{"formula": "Mo2SSe3", "case": "sheet, +1.6% equibiaxial in-plane strain", "xc": "DFT (LDA)", "remark": "doubtful", "electron affinity [eV]": 4.56}
{"formula": "ZnCdGe4O10", "sg": "Amm2", "xc": "vdW-DF-cx", "remark": "doubtful: it includes the strain energy of another functional's geometry", "heat of formation [eV per atom]": -1.50}
{"formula": "B12GeC2", "sg": "Cm", "case": "uniaxial [001] strain of -2.4%", "xc": "GLLB-SC", "electron effective mass m* [m0]": 0.45}
{"formula": "Hf3Zr4Si", "sg": "Pmm2", "xc": "MACE-MPA-0 (machine-learned potential)", "heat of formation [eV per atom]": -0.10}
{"formula": "TiSi2O6", "sg": "C2", "case": "under 10 GPa pressure", "xc": "SevenNet-0 (machine-learned potential)", "volume [Å³ per atom]": 11.6}
{"formula": "Mg2CaSb2", "sg": "P-3m1", "xc": "PBE0@PBE", "calculated band gap [eV]": 2.03}
{"formula": "NbLiNCl", "sg": "P-6m2", "xc": "PBE+D3(BJ)", "heat of formation [eV per atom]": -0.96}
{"formula": "RuCo3GeSi3", "sg": "R3", "case": "+0.75% biaxial strain in the (0001) plane", "xc": "DFT-PBEsol", "D(E) averaged from about 0.2 eV below to about 0.2 eV above EF [states/eV per atom]": 0.640, "spin polarization P close to the Fermi level [%]": -41.20, "maximum local spin moment [Bohr magnetons]": 0.276, "strain energy [meV/atom]": 1.575}